Simulation summary

Crystal & System & Method & Remark & Relative energy with respect to the wurtzite phase [meV per formula unit] \\
\hline
layered hexagonal (held flat) GaN with Zn on 12.5% of the cation sites and Hf on 12.5% of the cation sites & stress-free, one quasi-random Ga36Zn6Hf6N48 cell & HSE06 on r2SCAN+rVV10 geometries & not checked against measurements & 313.7 \\
rock salt AlN with Mg on 8.33% of the cation sites and Ta on 4.17% of the cation sites & stress-free, one quasi-random Al42Mg4Ta2N48 cell & r2SCAN+rVV10 & this method missed its lab check & 249.6 \\